Simulation summary

osmium monosilicide in Pm3̄m, unsupported (110) film with a thickness of 1.87 nm, made, 9 atomic layers, 300 K, current along [1-10] / PBEsol on rescaled r2SCAN geometries (remark: not checked against measurements) / ballistic conductance per width 12.0 G₀/nm / ballistic conductance per cross-sectional area 0.496 ×10¹⁵ S/m² / ratio to the bulk's ballistic conductance per area 1.05 / ratio to the bulk's conductivity (at the same constant relaxation time) 0.611
rhenium in P6₃/mmc, unsupported (0001) film with a thickness of 1.34 nm, made, 6 atomic layers, 300 K, current along [1-100] / RPBE on rescaled r2SCAN geometries (remark: not checked against measurements) / ballistic conductance per width (Fermi level shifted by -0.2 eV) 24.7 G₀/nm / ballistic conductance per width (Fermi level shifted by -0.1 eV) 22.5 G₀/nm / ballistic conductance per width (Fermi level shifted by +0.1 eV) 18.3 G₀/nm / ballistic conductance per width (Fermi level shifted by +0.2 eV) 16.3 G₀/nm
palladium monosilicide in Pnma, unsupported (010) film with a thickness of 0.17 nm, made, 1 atomic layer, 300 K, current along [001] / PBEsol + non-self-consistent spin-orbit coupling on rescaled r2SCAN geometries (remark: not checked against measurements; as cut, the layer is separate chains rather than a bonded sheet; partly reconstructed from the ideal cut) / ballistic conductance per width (Fermi level shifted by -0.2 eV) 2.72 G₀/nm / ballistic conductance per width (Fermi level shifted by -0.1 eV) 2.57 G₀/nm / ballistic conductance per width (Fermi level shifted by +0.1 eV) 1.41 G₀/nm / ballistic conductance per width (Fermi level shifted by +0.2 eV) 0.897 G₀/nm
HfSi2 in Cmcm, free-standing 1.82 nm thick (001) film, 10 atomic layers, 300 K, current along [1-10] / PBEsol on rescaled r2SCAN geometries (remark: not checked against measurements) / ballistic conductance per width (Fermi level shifted by -0.2 eV) 5.99 G₀/nm / ballistic conductance per width (Fermi level shifted by -0.1 eV) 5.55 G₀/nm / ballistic conductance per width (Fermi level shifted by +0.1 eV) 2.76 G₀/nm / ballistic conductance per width (Fermi level shifted by +0.2 eV) 1.82 G₀/nm
Cu3Al in Pmmn, free-standing 0.45 nm thick (001) film, with the a axis shorter than b, 4 atomic layers, both faces Al/Cu-terminated and cut 0.77 Å above the next Cu layer, 300 K, current along [010] / RPBE on rescaled r2SCAN geometries (remark: not checked against measurements) / ballistic conductance per width (Fermi level shifted by -0.2 eV) 7.27 G₀/nm / ballistic conductance per width (Fermi level shifted by -0.1 eV) 7.54 G₀/nm / ballistic conductance per width (Fermi level shifted by +0.1 eV) 8.24 G₀/nm / ballistic conductance per width (Fermi level shifted by +0.2 eV) 7.95 G₀/nm
tantalum arsenide in I4₁md, unsupported (001) film with a thickness of 1.17 nm, made, 8 atomic layers, unlike faces with the top one Ta-terminated, with 8.4 F atoms/nm² adsorbed in an ordered layer on the top face, 300 K, current along the more conductive in-plane <100> axis / PBEsol + non-self-consistent spin-orbit coupling on rescaled r2SCAN geometries (remark: not checked against measurements) / ballistic conductance per width (Fermi level shifted by -0.2 eV) 6.10 G₀/nm / ballistic conductance per width (Fermi level shifted by -0.1 eV) 6.67 G₀/nm / ballistic conductance per width (Fermi level shifted by +0.1 eV) 4.84 G₀/nm / ballistic conductance per width (Fermi level shifted by +0.2 eV) 4.32 G₀/nm
OsAl in Pm-3m, free-standing 0.45 nm thick (100) film, 3 atomic layers, both faces Al-terminated, 300 K, current along [011] / RPBE on rescaled r2SCAN geometries (remark: not checked against measurements; the relaxation wasn't fully converged) / ballistic conductance per width (Fermi level shifted by -0.2 eV) 3.36 G₀/nm / ballistic conductance per width (Fermi level shifted by -0.1 eV) 3.51 G₀/nm / ballistic conductance per width (Fermi level shifted by +0.1 eV) 3.01 G₀/nm / ballistic conductance per width (Fermi level shifted by +0.2 eV) 3.10 G₀/nm
MoSi2 in I4/mmm, free-standing 0.59 nm thick (101) film, 6 atomic layers, both faces Si-terminated and cut 0.99 Å above the next Mo layer, with 7.4 N atoms/nm² adsorbed in an ordered layer on the top face, 300 K, current along [010] / RPBE on rescaled r2SCAN geometries (remark: not checked against measurements; partly reconstructed from the ideal cut; functionals differ widely on its moments) / ballistic conductance per width (Fermi level shifted by -0.2 eV) 4.99 G₀/nm / ballistic conductance per width (Fermi level shifted by -0.1 eV) 4.72 G₀/nm / ballistic conductance per width (Fermi level shifted by +0.1 eV) 4.25 G₀/nm / ballistic conductance per width (Fermi level shifted by +0.2 eV) 4.76 G₀/nm
tungsten disilicide in I4/mmm, unsupported (110) film with a thickness of 1.14 nm, made, 5 atomic layers, with 5.6 Cl atoms/nm² adsorbed in an ordered layer on the top face, 300 K, current along [1-1-1] / r2SCAN meta-GGA (remark: not checked against measurements) / ballistic conductance per width 6.62 G₀/nm / ballistic conductance per cross-sectional area 0.451 ×10¹⁵ S/m² / ratio to the bulk's ballistic conductance per area 2.96 / ratio to the bulk's conductivity (at the same constant relaxation time) 1.47 / ratio to the clean film's ballistic conductance (along the same crystal direction) 1.12
ScAl in Pm-3m, free-standing 0.49 nm thick (111) film, 5 atomic layers, both faces Al-terminated, 300 K, current along [10-1] / r2SCAN meta-GGA (remark: not checked against measurements; partly reconstructed from the ideal cut; magnetic here, unlike the bulk, perhaps spuriously; functionals differ widely on its moments) / ballistic conductance per width (Fermi level shifted by -0.2 eV) 2.31 G₀/nm / ballistic conductance per width (Fermi level shifted by -0.1 eV) 2.61 G₀/nm / ballistic conductance per width (Fermi level shifted by +0.1 eV) 2.91 G₀/nm / ballistic conductance per width (Fermi level shifted by +0.2 eV) 3.45 G₀/nm
TiSi2 in Fddd, free-standing 0.87 nm thick (111) film, with a the shortest axis and c the longest, 14 atomic layers, both faces Si-terminated and cut 0.28 Å above the next Si layer, with 4.4 H atoms/nm² adsorbed in an ordered layer on the top face, 300 K, current along [1-10] / PBEsol on rescaled r2SCAN geometries (remark: not checked against measurements) / ballistic conductance per width (Fermi level shifted by -0.2 eV) 3.99 G₀/nm / ballistic conductance per width (Fermi level shifted by -0.1 eV) 3.96 G₀/nm / ballistic conductance per width (Fermi level shifted by +0.1 eV) 3.47 G₀/nm / ballistic conductance per width (Fermi level shifted by +0.2 eV) 2.92 G₀/nm
zirconium trialuminide in I4/mmm, unsupported (101) film with a thickness of 0.83 nm, made, D023 structure, 17 atomic layers, both faces Al-terminated and cut 0.49 Å above the next Al layer, 300 K, current along [1-1-1] / PBEsol on rescaled r2SCAN geometries (remark: not checked against measurements) / ballistic conductance per width 3.59 G₀/nm / ballistic conductance per cross-sectional area 0.337 ×10¹⁵ S/m² / ratio to the bulk's ballistic conductance per area 1.07 / ratio to the bulk's conductivity (at the same constant relaxation time) 0.457
IrAl₃ in P6₃/mmc, unsupported (101̄0) film with a thickness of 0.46 nm, made, 4 atomic layers, both faces Al-terminated, 300 K, current along [0001] / r2SCAN meta-GGA (remark: not checked against measurements; partly reconstructed from the ideal cut) / ballistic conductance per width 3.81 G₀/nm / ballistic conductance per cross-sectional area 0.640 ×10¹⁵ S/m² / ratio to the bulk's ballistic conductance per area 1.92 / ratio to the bulk's conductivity (at the same constant relaxation time) 2.07
TaN in Fm-3m, free-standing 0.64 nm thick (111) film, 5 atomic layers, both faces Ta-terminated, 300 K, current along [1-21] / RPBE on rescaled r2SCAN geometries (remark: not checked against measurements) / ballistic conductance per width 5.89 G₀/nm / ballistic conductance per cross-sectional area 0.712 ×10¹⁵ S/m² / ratio to the bulk's ballistic conductance per area 0.438 / ratio to the bulk's conductivity (at the same constant relaxation time) 0.202
titanium aluminide in P4/mmm, unsupported (110) film with a thickness of 1.83 nm, made, indices of the four-atom cell, 13 atomic layers, both faces Al-terminated, 300 K, current along [1-10] / r2SCAN meta-GGA (remark: not checked against measurements; magnetic here, unlike the bulk, perhaps spuriously; functionals differ widely on its moments) / ballistic conductance per width (Fermi level shifted by -0.2 eV) 13.7 G₀/nm / ballistic conductance per width (Fermi level shifted by -0.1 eV) 13.5 G₀/nm / ballistic conductance per width (Fermi level shifted by +0.1 eV) 13.8 G₀/nm / ballistic conductance per width (Fermi level shifted by +0.2 eV) 15.1 G₀/nm
ruthenium metal in P6₃/mmc, unsupported (112̄0) film with a thickness of 0.68 nm, made, 5 atomic layers, with 5 H atoms/nm² adsorbed in an ordered layer on the top face, 300 K, current along [0001] / r2SCAN meta-GGA (remark: not checked against measurements; magnetic here, unlike the bulk, perhaps spuriously; functionals differ widely on its moments) / ballistic conductance per width 8.12 G₀/nm / ballistic conductance per cross-sectional area 0.929 ×10¹⁵ S/m² / ratio to the bulk's ballistic conductance per area 0.553 / ratio to the bulk's conductivity (at the same constant relaxation time) 0.236 / share of the ballistic conductance in the majority spin channel 48 % / ratio to the clean film's ballistic conductance (along the same crystal direction) 0.837
CuAl2 in I4/mcm, free-standing 1.12 nm thick (101) film, 18 atomic layers, both faces Al-terminated and cut 0.34 Å above the next Cu layer, with 4.3 N atoms/nm² adsorbed in an ordered layer on the top face, 300 K, current along [1-1-1] / r2SCAN meta-GGA (remark: not checked against measurements; partly reconstructed from the ideal cut) / ballistic conductance per width 6.14 G₀/nm / ballistic conductance per cross-sectional area 0.424 ×10¹⁵ S/m² / ratio to the bulk's ballistic conductance per area 0.443 / ratio to the bulk's conductivity (at the same constant relaxation time) 0.261
Al3Hf in I4/mmm, free-standing 1.41 nm thick (112) film, D022 structure, 6 atomic layers, 300 K, current along [1-10] / PBEsol + non-self-consistent spin-orbit coupling on rescaled r2SCAN geometries (remark: not checked against measurements) / ballistic conductance per width 6.01 G₀/nm / ballistic conductance per cross-sectional area 0.331 ×10¹⁵ S/m² / ratio to the bulk's ballistic conductance per area 0.725 / ratio to the bulk's conductivity (at the same constant relaxation time) 0.340
copper in Fm3̄m, unsupported (111) film with a thickness of 1.24 nm, made, 6 atomic layers, with 9 Cl atoms/nm² adsorbed in an ordered layer on the top face, 300 K, current along [10-1] / RPBE on rescaled r2SCAN geometries (remark: not checked against measurements; the adsorbed atoms are so close that they probably repel and overlap) / ballistic conductance per width (Fermi level shifted by -0.2 eV) 15.2 G₀/nm / ballistic conductance per width (Fermi level shifted by -0.1 eV) 15.5 G₀/nm / ballistic conductance per width (Fermi level shifted by +0.1 eV) 14.8 G₀/nm / ballistic conductance per width (Fermi level shifted by +0.2 eV) 15.3 G₀/nm
platinum silicide in Pnma, unsupported (010) film with a thickness of 1.45 nm, made, 8 atomic layers, 300 K, current along [100] / RPBE on rescaled r2SCAN geometries (remark: not checked against measurements) / ballistic conductance per width 7.84 G₀/nm / ballistic conductance per cross-sectional area 0.416 ×10¹⁵ S/m² / ratio to the bulk's ballistic conductance per area 0.958 / ratio to the bulk's conductivity (at the same constant relaxation time) 0.613
Cu2Al3 in P-3m1, free-standing 2.91 nm thick (10-10) film, 25 atomic layers, both faces Al-terminated, 300 K, current along [0001] / RPBE on rescaled r2SCAN geometries (remark: not checked against measurements) / ballistic conductance per width (Fermi level shifted by -0.2 eV) 15.2 G₀/nm / ballistic conductance per width (Fermi level shifted by -0.1 eV) 14.2 G₀/nm / ballistic conductance per width (Fermi level shifted by +0.1 eV) 14.7 G₀/nm / ballistic conductance per width (Fermi level shifted by +0.2 eV) 14.4 G₀/nm
niobium phosphide in I4₁md, unsupported (100) film with a thickness of 0.67 nm, made, 4 atomic layers, with 2.6 H atoms/nm² adsorbed in an ordered layer on the top face, 300 K, current along [001] / PBEsol on rescaled r2SCAN geometries (remark: not checked against measurements) / ballistic conductance per width (Fermi level shifted by -0.2 eV) 1.03 G₀/nm / ballistic conductance per width (Fermi level shifted by -0.1 eV) 1.75 G₀/nm / ballistic conductance per width (Fermi level shifted by +0.1 eV) 2.80 G₀/nm / ballistic conductance per width (Fermi level shifted by +0.2 eV) 1.88 G₀/nm
cobalt monosilicide in P2₁3, unsupported (111) film with a thickness of 0.76 nm, made, 12 atomic layers, unlike faces with the top one Co-terminated and cut 0.71 Å above the next Si layer, with 3 O atoms/nm² adsorbed in an ordered layer on the top face, 300 K, current along [1-21] / PBEsol on rescaled r2SCAN geometries (remark: not checked against measurements; functionals differ widely on its moments; another spin state competes) / ballistic conductance per width (Fermi level shifted by -0.2 eV) 2.71 G₀/nm / ballistic conductance per width (Fermi level shifted by -0.1 eV) 3.14 G₀/nm / ballistic conductance per width (Fermi level shifted by +0.1 eV) 2.40 G₀/nm / ballistic conductance per width (Fermi level shifted by +0.2 eV) 2.41 G₀/nm
cobalt in P6₃/mmc, unsupported (112̄0) film with a thickness of 1.84 nm, made, 15 atomic layers, 300 K, current along [1-100] / RPBE on rescaled PBEsol geometries (remark: not checked against measurements; a lower magnetic state may have been missed) / ballistic conductance per width (Fermi level shifted by -0.2 eV) 19.7 G₀/nm / ballistic conductance per width (Fermi level shifted by -0.1 eV) 18.9 G₀/nm / ballistic conductance per width (Fermi level shifted by +0.1 eV) 19.0 G₀/nm / ballistic conductance per width (Fermi level shifted by +0.2 eV) 19.2 G₀/nm